Calculated properties

r²SCAN with a full core hole gives an O atom (neighbours Zn at 1.95 Å (which has 4 O), Zn at 2.04 Å (4 O), In at 2.13 Å (6 O), In at 2.32 Å (6 O)) in amorphous In-Ga-Zn oxide (In:Ga:Zn = 4:2:3) (defect-free, quenched sample 5, 1 eV broadening, energy scale calibrated to ZnO's measured peak) (remark: such values missed their lab check; a learned potential made the glass) an onset energy of the oxygen K-edge NEXAFS spectrum at the 0.25 Mb level of 531.90 eV, a centre of gravity of the oxygen K-edge X-ray absorption spectrum over 528–548 eV of 538.36 eV, an O K-edge XANES peak energy (peak 1 of 2) of 533.5 eV and an O K-edge NEXAFS peak energy (2nd peak out of 2) of 539.0 eV. r²SCAN with a full core hole gives an O atom (neighbours Zn at 1.90 Å (which has 4 O), Zn at 1.92 Å (4 O), Zn at 1.99 Å (4 O), In at 2.19 Å (5 O)) in a-In–Ga–Zn–O with cation ratio In:Ga:Zn = 2:1:3 (non-defective cell, melt-quench realization 7, spectrum broadened by 1 eV, photon energies calibrated using the experimental ZnO peak) (remark: such values missed their lab check; a learned potential made the glass) an onset energy of the oxygen K-edge NEXAFS spectrum at the 0.25 Mb level of 532.46 eV, a centre of gravity of the oxygen K-edge X-ray absorption spectrum over 528–548 eV of 538.77 eV and a X-ray energy at which the O K-edge absorption has its only peak of 534.9 eV. r²SCAN with a full core hole gives the mean spectrum of 8 random O atoms in amorphous ternary oxide containing indium and zinc in a mole ratio of 5 to 1 (non-defective cell, melt-quench realization 4, spectrum broadened by 1 eV, photon energies calibrated using the experimental ZnO peak) (remark: such values missed their lab check; a learned potential made the glass) an onset energy of the oxygen K-edge NEXAFS spectrum at the 0.25 Mb level of 531.40 eV, a centre of gravity of the oxygen K-edge X-ray absorption spectrum over 528–548 eV of 538.17 eV, an O K-edge XANES peak energy (peak 1 of 2) of 533.3 eV and an O K-edge NEXAFS peak energy (2nd peak out of 2) of 537.5 eV. r²SCAN with a full core hole gives an O atom (neighbours Ga at 1.88 Å (which has 4 O), Ga at 1.90 Å (5 O), In at 2.10 Å (5 O)) in InGaZnO4 quenched into the amorphous state at 3 K ps⁻¹ (non-defective cell, melt-quench realization 5, spectrum broadened by 1 eV, photon energies calibrated using the experimental ZnO peak) (remark: such values missed their lab check; a learned potential made the glass) an onset energy of the oxygen K-edge NEXAFS spectrum at the 0.25 Mb level of 532.01 eV, a centre of gravity of the oxygen K-edge X-ray absorption spectrum over 528–548 eV of 538.76 eV, an O K-edge XANES peak energy (peak 1 of 2) of 535.1 eV and an O K-edge NEXAFS peak energy (2nd peak out of 2) of 538.3 eV. LAK with a full core hole on r²SCAN geometries gives an O atom (neighbours In at 2.09 Å (which has 5 O), In at 2.13 Å (4 O), In at 2.29 Å (6 O), In at 2.30 Å (6 O); 2.55 Å from the defect) at an O vacancy (charge +2; the missing O was bonded to 3 In; nearest metals In at 2.2 Å, In at 2.5 Å, Ga at 2.7 Å, Zn at 2.7 Å and Zn at 2.8 Å) in a-In–Ga–Zn–O with cation ratio In:Ga:Zn = 2:1:1 (smeared by 1 eV, energy axis anchored to the peak position measured for ZnO) (remark: such values missed their lab check; a learned potential made the glass; includes a lasting rearrangement of the glass) an onset energy of the oxygen K-edge NEXAFS spectrum at the 0.25 Mb level of 531.17 eV, a centre of gravity of the oxygen K-edge X-ray absorption spectrum over 528–548 eV of 538.28 eV, an O K-edge XANES peak energy (peak 1 of 2) of 532.4 eV and an O K-edge NEXAFS peak energy (2nd peak out of 2) of 538.7 eV. r²SCAN with half a core hole gives an O atom (neighbours Ga at 1.87 Å (which has 4 O), Ga at 1.91 Å (4 O), Zn at 2.02 Å (4 O)) in amorphous ternary oxide containing gallium and zinc in a mole ratio of 2 to 1 (non-defective cell, melt-quench realization 8, spectrum broadened by 1 eV, photon energies calibrated using the experimental ZnO peak) (remark: such values missed their lab check; a learned potential made the glass) an onset energy of the oxygen K-edge NEXAFS spectrum at the 0.25 Mb level of 532.41 eV, a centre of gravity of the oxygen K-edge X-ray absorption spectrum over 528–548 eV of 538.88 eV, an O K-edge XANES peak energy (peak 1 of 3) of 534.5 eV, an O K-edge NEXAFS peak energy (2nd peak out of 3) of 537.0 eV and an O K-edge absorption peak energy (3rd of 3 peaks) of 541.1 eV. LAK with a full core hole on r²SCAN geometries gives an O atom (neighbours In at 2.05 Å (which has 6 O), In at 2.08 Å (6 O), In at 2.10 Å (6 O)) in amorphous ternary oxide containing indium and gallium in a mole ratio of 2 to 1 (non-defective cell, melt-quench realization 2, spectrum broadened by 1 eV, photon energies calibrated using the experimental ZnO peak) (remark: such values missed their lab check; a learned potential made the glass) an onset energy of the oxygen K-edge NEXAFS spectrum at the 0.25 Mb level of 531.27 eV, a centre of gravity of the oxygen K-edge X-ray absorption spectrum over 528–548 eV of 538.47 eV, an O K-edge XANES peak energy (peak 1 of 4) of 532.6 eV, an O K-edge NEXAFS peak energy (2nd peak out of 4) of 536.1 eV, an O K-edge absorption peak energy (3rd of 4 peaks) of 538.3 eV and a photon energy of the 4th of 4 absorption maxima at the oxygen K edge of 545.1 eV. r²SCAN with half a core hole gives an O atom (neighbours Ga at 1.88 Å (which has 4 O), Ga at 1.93 Å (4 O), In at 2.31 Å (6 O); 2.22 Å from the defect) at an O vacancy (charge +2; the missing O was bonded to 1 Ga and 2 Zn; nearest metals Ga at 2.2 Å, Zn at 2.4 Å, Zn at 2.6 Å, Ga at 3.2 Å and Ga at 3.5 Å) in a-In–Ga–Zn–O with cation ratio In:Ga:Zn = 1:4:1 (smeared by 1 eV, energy axis anchored to the peak position measured for ZnO) (remark: such values missed their lab check; a learned potential made the glass; includes a lasting rearrangement of the glass) an onset energy of the oxygen K-edge NEXAFS spectrum at the 0.25 Mb level of 531.64 eV, a centre of gravity of the oxygen K-edge X-ray absorption spectrum over 528–548 eV of 539.00 eV, an O K-edge XANES peak energy (peak 1 of 3) of 533.0 eV, an O K-edge NEXAFS peak energy (2nd peak out of 3) of 536.5 eV and an O K-edge absorption peak energy (3rd of 3 peaks) of 541.2 eV. r²SCAN with a full core hole predicts that a hydroxyl's O at interstitial H (charge +1) in amorphous ternary oxide containing indium and zinc in a mole ratio of 1 to 3 (remark: such values missed their lab check; a learned potential made the glass; some sites include a lasting rearrangement of the glass) has an O K-edge XAS onset energy averaged over 31 sites (at a cross section of 0.25 Mb, broadened by 1 eV, aligned to the experimental ZnO peak) of 533.41 eV, a photon energy at which the O K-edge absorption cross-section rises to 0.25 Mb (lowest of 31 sites, 1 eV broadening, calibrated on the experimental ZnO peak) of 532.90 eV, a maximum O K-edge absorption onset over 31 sites (cross-section threshold 0.25 Mb, 1 eV broadening, calibrated to the measured ZnO peak) of 533.90 eV, a 1σ spread in the O K-edge onset energy across 31 sites of 0.26 eV, a mean E_onset at the O K edge (6 sites bonded to 2 In + 1 Zn, threshold 0.25 Mb, broadening 1 eV, calibrated to expt. ZnO peak) of 533.23 eV and a mean E_onset at the O K edge (4 sites bonded to 1 In + 1 Zn, threshold 0.25 Mb, broadening 1 eV, calibrated to expt. ZnO peak) of 533.07 eV. r²SCAN with half a core hole predicts that an O atom (neighbours Zn at 1.91 Å (which has 4 O), In at 2.08 Å (6 O), In at 2.13 Å (6 O)) in amorphous ternary oxide containing indium and zinc in a mole ratio of 1 to 5 (non-defective cell, melt-quench realization 5, spectrum broadened by 1 eV, photon energies calibrated using the experimental ZnO peak) (remark: such values missed their lab check; a learned potential made the glass) has an onset energy of the oxygen K-edge NEXAFS spectrum at the 0.25 Mb level of 531.29 eV, a centre of gravity of the oxygen K-edge X-ray absorption spectrum over 528–548 eV of 538.45 eV, an O K-edge XANES peak energy (peak 1 of 2) of 533.2 eV and an O K-edge NEXAFS peak energy (2nd peak out of 2) of 537.7 eV. LAK with a full core hole on r²SCAN geometries gives an O atom (neighbours Ga at 1.84 Å (which has 4 O), Zn at 1.96 Å (4 O), In at 2.04 Å (4 O); 2.72 Å from the defect) at an O vacancy (charge +2; the missing O was bonded to 2 In and 1 Zn; nearest metals In at 2.3 Å, In at 2.6 Å, Zn at 2.8 Å, Ga at 2.9 Å and Ga at 3.4 Å) in amorphous In-Ga-Zn oxide (In:Ga:Zn = 3:2:1) (1 eV broadening, energy scale calibrated to ZnO's measured peak) (remark: such values missed their lab check; a learned potential made the glass) an onset energy of the oxygen K-edge NEXAFS spectrum at the 0.25 Mb level of 531.50 eV, a centre of gravity of the oxygen K-edge X-ray absorption spectrum over 528–548 eV of 538.64 eV, an O K-edge XANES peak energy (peak 1 of 3) of 535.0 eV, an O K-edge NEXAFS peak energy (2nd peak out of 3) of 537.8 eV and an O K-edge absorption peak energy (3rd of 3 peaks) of 546.8 eV. r²SCAN with a full core hole predicts that the O atom (of those within 4 Å) whose 1s level changes most at an O vacancy (charge +2) in amorphous ternary oxide containing indium and gallium in a mole ratio of 1 to 5 (remark: such values missed their lab check; a learned potential made the glass; some sites aren't minima in HSE06; most sites include a lasting rearrangement of the glass) has a mean E_onset at the O K edge (4 sites bonded to 2 In + 2 Ga, threshold 0.25 Mb, broadening 1 eV, calibrated to expt. ZnO peak) of 532.54 eV, a mean E_onset at the O K edge (6 sites bonded to 1 In + 2 Ga, threshold 0.25 Mb, broadening 1 eV, calibrated to expt. ZnO peak) of 532.37 eV, a mean O K-edge centroid energy for 38 sites (528–548 eV window, 1 eV broadening, calibrated against the experimental ZnO peak) of 538.61 eV, an O K-edge absorption centroid (528–548 eV, 1 eV broadening, calibrated to the measured ZnO peak, minimum over 38 sites) of 538.06 eV, a highest O K-edge XAS centroid among 38 sites (528–548 eV window, 1 eV broadening, aligned to the experimental peak of ZnO) of 539.23 eV and an O K-edge NEXAFS centroid variability between sites (1 SD, n = 38) of 0.25 eV. LAK with a full core hole on r²SCAN geometries predicts that an O atom (neighbours Ga at 1.92 Å (which has 4 O), Ga at 1.99 Å (4 O), In at 2.10 Å (5 O), Zn at 2.32 Å (4 O); 3.8 Å from the defect) at an O vacancy (charge +2; the missing O was bonded to 2 Ga and 1 Zn; nearest metals Zn at 1.9 Å, Ga at 2.2 Å, Zn at 2.5 Å, Zn at 2.6 Å and Ga at 2.9 Å) in a-In–Ga–Zn–O with cation ratio In:Ga:Zn = 1:1:2 (smeared by 1 eV, energy axis anchored to the peak position measured for ZnO) (remark: such values missed their lab check; a learned potential made the glass; includes a lasting rearrangement of the glass) has an onset energy of the oxygen K-edge NEXAFS spectrum at the 0.25 Mb level of 532.24 eV, a centre of gravity of the oxygen K-edge X-ray absorption spectrum over 528–548 eV of 538.27 eV, an O K-edge XANES peak energy (peak 1 of 3) of 535.6 eV, an O K-edge NEXAFS peak energy (2nd peak out of 3) of 537.9 eV and an O K-edge absorption peak energy (3rd of 3 peaks) of 543.5 eV. LAK with a full core hole on r²SCAN geometries predicts that an O atom (neighbours Ga at 1.82 Å (which has 4 O), Zn at 1.94 Å (4 O), Zn at 2.10 Å (5 O)) in amorphous In-Ga-Zn oxide (In:Ga:Zn = 5:1:3) (defect-free, quenched sample 5, 1 eV broadening, energy scale calibrated to ZnO's measured peak) (remark: such values missed their lab check; a learned potential made the glass) has an onset energy of the oxygen K-edge NEXAFS spectrum at the 0.25 Mb level of 531.63 eV, a centre of gravity of the oxygen K-edge X-ray absorption spectrum over 528–548 eV of 538.24 eV, an O K-edge XANES peak energy (peak 1 of 2) of 535.0 eV and an O K-edge NEXAFS peak energy (2nd peak out of 2) of 537.4 eV. r²SCAN with a full core hole gives an O atom (neighbours Zn at 2.03 Å (which has 4 O), Zn at 2.08 Å (4 O), In at 2.09 Å (5 O), In at 2.17 Å (5 O); 3.36 Å from the defect) at an O vacancy (charge +2; the missing O was bonded to 3 In; nearest metals In at 2.0 Å, In at 2.3 Å, Zn at 3.3 Å, In at 3.3 Å and In at 3.6 Å) in amorphous ternary oxide containing indium and zinc in a mole ratio of 2 to 1 (smeared by 1 eV, energy axis anchored to the peak position measured for ZnO) (remark: such values missed their lab check; a learned potential made the glass; the structure isn't a minimum in HSE06; includes a lasting rearrangement of the glass) an onset energy of the oxygen K-edge NEXAFS spectrum at the 0.25 Mb level of 531.33 eV, a centre of gravity of the oxygen K-edge X-ray absorption spectrum over 528–548 eV of 538.44 eV, an O K-edge XANES peak energy (peak 1 of 5) of 533.2 eV, an O K-edge NEXAFS peak energy (2nd peak out of 5) of 536.5 eV, an O K-edge absorption peak energy (3rd of 5 peaks) of 538.4 eV and a photon energy of the 4th of 5 absorption maxima at the oxygen K edge of 542.9 eV. LAK with a full core hole on r²SCAN geometries predicts that the mean spectrum of 64 random O atoms in amorphous ternary oxide containing gallium and zinc in a mole ratio of 5 to 1 (defects: none, broadening: 1 eV, energy calibration: ZnO peak (expt.)) (remark: such values missed their lab check; a learned potential made the glass) has an onset energy of the oxygen K-edge NEXAFS spectrum at the 0.25 Mb level of 532.64 eV, a centre of gravity of the oxygen K-edge X-ray absorption spectrum over 528–548 eV of 538.81 eV and a X-ray energy at which the O K-edge absorption has its only peak of 534.8 eV. LAK with a full core hole on r²SCAN geometries predicts that an O atom (neighbours Zn at 1.91 Å (which has 4 O), Zn at 2.01 Å (5 O), Zn at 2.06 Å (4 O), In at 2.12 Å (6 O)) in amorphous ternary oxide containing indium and zinc in a mole ratio of 1 to 2 (non-defective cell, melt-quench realization 7, spectrum broadened by 1 eV, photon energies calibrated using the experimental ZnO peak) (remark: such values missed their lab check; a learned potential made the glass) has an onset energy of the oxygen K-edge NEXAFS spectrum at the 0.25 Mb level of 531.83 eV, a centre of gravity of the oxygen K-edge X-ray absorption spectrum over 528–548 eV of 538.80 eV, an O K-edge XANES peak energy (peak 1 of 5) of 533.5 eV, an O K-edge NEXAFS peak energy (2nd peak out of 5) of 535.5 eV, an O K-edge absorption peak energy (3rd of 5 peaks) of 537.1 eV and a photon energy of the 4th of 5 absorption maxima at the oxygen K edge of 543.4 eV. r²SCAN with a full core hole predicts that an O atom (neighbours Ga at 1.90 Å (which has 4 O), Ga at 1.96 Å (4 O), In at 2.13 Å (5 O)) in amorphous ternary oxide containing indium and gallium in a mole ratio of 1 to 1 (non-defective cell, melt-quench realization 8, spectrum broadened by 1 eV, photon energies calibrated using the experimental ZnO peak) (remark: such values missed their lab check; a learned potential made the glass) has an onset energy of the oxygen K-edge NEXAFS spectrum at the 0.25 Mb level of 532.14 eV, a centre of gravity of the oxygen K-edge X-ray absorption spectrum over 528–548 eV of 538.42 eV, an O K-edge XANES peak energy (peak 1 of 2) of 534.2 eV and an O K-edge NEXAFS peak energy (2nd peak out of 2) of 538.0 eV. r²SCAN with a full core hole predicts that an O atom (neighbours Ga at 2.00 Å (which has 5 O), In at 2.09 Å (5 O), In at 2.15 Å (5 O), In at 2.36 Å (6 O)) in amorphous In-Ga-Zn oxide (In:Ga:Zn = 10:1:1) (defect-free, quenched sample 6, 1 eV broadening, energy scale calibrated to ZnO's measured peak) (remark: such values missed their lab check; a learned potential made the glass) has an onset energy of the oxygen K-edge NEXAFS spectrum at the 0.25 Mb level of 531.49 eV, a centre of gravity of the oxygen K-edge X-ray absorption spectrum over 528–548 eV of 538.49 eV, an O K-edge XANES peak energy (peak 1 of 2) of 533.6 eV and an O K-edge NEXAFS peak energy (2nd peak out of 2) of 538.7 eV. r²SCAN with half a core hole predicts that an O atom (neighbours Zn at 1.88 Å (which has 3 O), Zn at 1.95 Å (5 O), Zn at 2.03 Å (4 O), In at 2.18 Å (5 O)) in a-In–Ga–Zn–O with cation ratio In:Ga:Zn = 5:1:6 (non-defective cell, melt-quench realization 5, spectrum broadened by 1 eV, photon energies calibrated using the experimental ZnO peak) (remark: such values missed their lab check; a learned potential made the glass) has an onset energy of the oxygen K-edge NEXAFS spectrum at the 0.25 Mb level of 531.26 eV, a centre of gravity of the oxygen K-edge X-ray absorption spectrum over 528–548 eV of 539.08 eV, an O K-edge XANES peak energy (peak 1 of 4) of 532.6 eV, an O K-edge NEXAFS peak energy (2nd peak out of 4) of 536.5 eV, an O K-edge absorption peak energy (3rd of 4 peaks) of 539.4 eV and a photon energy of the 4th of 4 absorption maxima at the oxygen K edge of 544.8 eV. LAK with a full core hole on r²SCAN geometries predicts that an O atom (neighbours Ga at 1.91 Å (which has 5 O), Zn at 1.97 Å (4 O), Zn at 2.01 Å (5 O), Zn at 2.06 Å (4 O)) in amorphous In-Ga-Zn oxide (In:Ga:Zn = 2:1:2) (defect-free, quenched sample 5, 1 eV broadening, energy scale calibrated to ZnO's measured peak) (remark: such values missed their lab check; a learned potential made the glass) has an onset energy of the oxygen K-edge NEXAFS spectrum at the 0.25 Mb level of 532.53 eV, a centre of gravity of the oxygen K-edge X-ray absorption spectrum over 528–548 eV of 538.85 eV, an O K-edge XANES peak energy (peak 1 of 3) of 534.3 eV, an O K-edge NEXAFS peak energy (2nd peak out of 3) of 539.8 eV and an O K-edge absorption peak energy (3rd of 3 peaks) of 544.2 eV. r²SCAN with half a core hole predicts that an O atom (of a hydroxyl; neighbours Ga at 1.95 Å (which has 5 O), Ga at 1.99 Å (5 O); H at 0.974 Å; 0.97 Å from the defect) at interstitial H (charge +1; as a hydroxyl; nearest metals Ga at 2.5 Å, Ga at 2.5 Å, Ga at 3.3 Å, Zn at 3.4 Å and Ga at 3.5 Å) in a-In–Ga–Zn–O with cation ratio In:Ga:Zn = 1:3:2 (smeared by 1 eV, energy axis anchored to the peak position measured for ZnO) (remark: such values missed their lab check; a learned potential made the glass) has an onset energy of the oxygen K-edge NEXAFS spectrum at the 0.25 Mb level of 534.15 eV, a centre of gravity of the oxygen K-edge X-ray absorption spectrum over 528–548 eV of 540.17 eV, an O K-edge XANES peak energy (peak 1 of 2) of 538.1 eV and an O K-edge NEXAFS peak energy (2nd peak out of 2) of 544.6 eV. r²SCAN with half a core hole gives an O atom (of a hydroxyl; neighbours Ga at 1.88 Å (which has 4 O), In at 2.11 Å (4 O); H at 1.005 Å; 1.0 Å from the defect) at interstitial H (charge +1; as a hydroxyl; nearest metals Ga at 2.4 Å, Ga at 2.5 Å, In at 2.6 Å, Ga at 2.7 Å and In at 3.0 Å) in a-In–Ga–Zn–O with cation ratio In:Ga:Zn = 1:2:1 (smeared by 1 eV, energy axis anchored to the peak position measured for ZnO) (remark: such values missed their lab check; a learned potential made the glass) an onset energy of the oxygen K-edge NEXAFS spectrum at the 0.25 Mb level of 533.55 eV, a centre of gravity of the oxygen K-edge X-ray absorption spectrum over 528–548 eV of 540.44 eV, an O K-edge XANES peak energy (peak 1 of 2) of 535.0 eV and an O K-edge NEXAFS peak energy (2nd peak out of 2) of 541.2 eV. r²SCAN with a full core hole predicts that an O atom (neighbours Ga at 1.85 Å (which has 4 O), Ga at 1.86 Å (4 O), Ga at 1.92 Å (5 O)) in amorphous Ga2O3 (defect-free, quenched sample 5, 1 eV broadening, energy scale calibrated to ZnO's measured peak) (remark: such values missed their lab check; a learned potential made the glass) has an onset energy of the oxygen K-edge NEXAFS spectrum at the 0.25 Mb level of 533.15 eV, a centre of gravity of the oxygen K-edge X-ray absorption spectrum over 528–548 eV of 538.76 eV, an O K-edge XANES peak energy (peak 1 of 2) of 534.7 eV and an O K-edge NEXAFS peak energy (2nd peak out of 2) of 538.4 eV. r²SCAN with half a core hole predicts that an O atom (neighbours Zn at 1.92 Å (which has 4 O), Zn at 1.93 Å (4 O), Zn at 1.95 Å (5 O), Zn at 2.07 Å (5 O)) in amorphous ternary oxide containing gallium and zinc in a mole ratio of 1 to 2 (non-defective cell, melt-quench realization 6, spectrum broadened by 1 eV, photon energies calibrated using the experimental ZnO peak) (remark: such values missed their lab check; a learned potential made the glass) has an onset energy of the oxygen K-edge NEXAFS spectrum at the 0.25 Mb level of 532.08 eV, a centre of gravity of the oxygen K-edge X-ray absorption spectrum over 528–548 eV of 539.20 eV, an O K-edge XANES peak energy (peak 1 of 4) of 534.2 eV, an O K-edge NEXAFS peak energy (2nd peak out of 4) of 538.2 eV, an O K-edge absorption peak energy (3rd of 4 peaks) of 540.2 eV and a photon energy of the 4th of 4 absorption maxima at the oxygen K edge of 543.1 eV. r²SCAN with a full core hole predicts that an O atom (neighbours Ga at 1.97 Å (which has 5 O), Ga at 2.05 Å (6 O), In at 2.33 Å (6 O), In at 2.33 Å (6 O)) in amorphous ternary oxide containing indium and gallium in a mole ratio of 3 to 1 (non-defective cell, melt-quench realization 6, spectrum broadened by 1 eV, photon energies calibrated using the experimental ZnO peak) (remark: such values missed their lab check; a learned potential made the glass) has an onset energy of the oxygen K-edge NEXAFS spectrum at the 0.25 Mb level of 531.74 eV, a centre of gravity of the oxygen K-edge X-ray absorption spectrum over 528–548 eV of 538.58 eV, an O K-edge XANES peak energy (peak 1 of 3) of 534.9 eV, an O K-edge NEXAFS peak energy (2nd peak out of 3) of 537.3 eV and an O K-edge absorption peak energy (3rd of 3 peaks) of 539.9 eV. LAK with a full core hole on r²SCAN geometries gives an O atom (neighbours Zn at 1.95 Å (which has 4 O), Zn at 1.96 Å (4 O), Zn at 2.01 Å (4 O), Zn at 2.11 Å (4 O); 2.0 Å from the defect) at an O vacancy (charge +2; the missing O was bonded to 1 Ga and 3 Zn; nearest metals Zn at 2.0 Å, Zn at 2.1 Å, Zn at 2.1 Å, Ga at 2.5 Å and Zn at 3.2 Å) in a-In–Ga–Zn–O with cation ratio In:Ga:Zn = 1:3:6 (smeared by 1 eV, energy axis anchored to the peak position measured for ZnO) (remark: such values missed their lab check; a learned potential made the glass) an onset energy of the oxygen K-edge NEXAFS spectrum at the 0.25 Mb level of 531.70 eV, a centre of gravity of the oxygen K-edge X-ray absorption spectrum over 528–548 eV of 538.53 eV, an O K-edge XANES peak energy (peak 1 of 4) of 533.0 eV, an O K-edge NEXAFS peak energy (2nd peak out of 4) of 536.8 eV, an O K-edge absorption peak energy (3rd of 4 peaks) of 541.8 eV and a photon energy of the 4th of 4 absorption maxima at the oxygen K edge of 545.3 eV. r²SCAN with half a core hole gives an O atom (neighbours Ga at 1.91 Å (which has 5 O), Ga at 1.93 Å (4 O), In at 2.21 Å (6 O), In at 2.35 Å (5 O); 2.06 Å from the defect) at an O vacancy (charge +2; the missing O was bonded to 1 In and 2 Ga; nearest metals In at 1.9 Å, Ga at 2.0 Å, Ga at 2.1 Å, In at 3.3 Å and In at 3.4 Å) in amorphous ternary oxide containing indium and gallium in a mole ratio of 1 to 2 (smeared by 1 eV, energy axis anchored to the peak position measured for ZnO) (remark: such values missed their lab check; a learned potential made the glass; includes a lasting rearrangement of the glass) an onset energy of the oxygen K-edge NEXAFS spectrum at the 0.25 Mb level of 532.42 eV, a centre of gravity of the oxygen K-edge X-ray absorption spectrum over 528–548 eV of 538.87 eV, an O K-edge XANES peak energy (peak 1 of 2) of 534.8 eV and an O K-edge NEXAFS peak energy (2nd peak out of 2) of 536.6 eV. r²SCAN with a full core hole gives an O atom (neighbours Zn at 1.89 Å (which has 4 O), Zn at 1.94 Å (4 O), Zn at 1.95 Å (4 O)) in a-In–Ga–Zn–O with cation ratio In:Ga:Zn = 1:1:4 (non-defective cell, melt-quench realization 6, spectrum broadened by 1 eV, photon energies calibrated using the experimental ZnO peak) (remark: such values missed their lab check; a learned potential made the glass) an onset energy of the oxygen K-edge NEXAFS spectrum at the 0.25 Mb level of 531.63 eV, a centre of gravity of the oxygen K-edge X-ray absorption spectrum over 528–548 eV of 538.66 eV, an O K-edge XANES peak energy (peak 1 of 4) of 533.5 eV, an O K-edge NEXAFS peak energy (2nd peak out of 4) of 536.3 eV, an O K-edge absorption peak energy (3rd of 4 peaks) of 541.2 eV and a photon energy of the 4th of 4 absorption maxima at the oxygen K edge of 546.9 eV. r²SCAN with a full core hole gives an O atom (of a hydroxyl; neighbours In at 2.09 Å (which has 6 O), Ga at 2.15 Å (5 O), In at 2.29 Å (6 O); H at 0.978 Å; 0.98 Å from the defect) at interstitial H (charge +1; as a hydroxyl; nearest metals Ga at 2.5 Å, In at 2.6 Å, Ga at 2.7 Å, In at 2.9 Å and Ga at 2.9 Å) in amorphous In-Ga-Zn oxide (In:Ga:Zn = 2:3:1) (1 eV broadening, energy scale calibrated to ZnO's measured peak) (remark: such values missed their lab check; a learned potential made the glass) an onset energy of the oxygen K-edge NEXAFS spectrum at the 0.25 Mb level of 533.77 eV, a centre of gravity of the oxygen K-edge X-ray absorption spectrum over 528–548 eV of 539.40 eV, an O K-edge XANES peak energy (peak 1 of 2) of 535.4 eV and an O K-edge NEXAFS peak energy (2nd peak out of 2) of 538.1 eV. r²SCAN with a full core hole gives an O atom (neighbours Ga at 1.83 Å (which has 5 O), Zn at 1.96 Å (4 O), Zn at 1.98 Å (4 O)) in amorphous ternary oxide containing gallium and zinc in a mole ratio of 1 to 1 (non-defective cell, melt-quench realization 3, spectrum broadened by 1 eV, photon energies calibrated using the experimental ZnO peak) (remark: such values missed their lab check; a learned potential made the glass) an onset energy of the oxygen K-edge NEXAFS spectrum at the 0.25 Mb level of 532.02 eV, a centre of gravity of the oxygen K-edge X-ray absorption spectrum over 528–548 eV of 538.62 eV, an O K-edge XANES peak energy (peak 1 of 3) of 534.1 eV, an O K-edge NEXAFS peak energy (2nd peak out of 3) of 537.3 eV and an O K-edge absorption peak energy (3rd of 3 peaks) of 546.0 eV.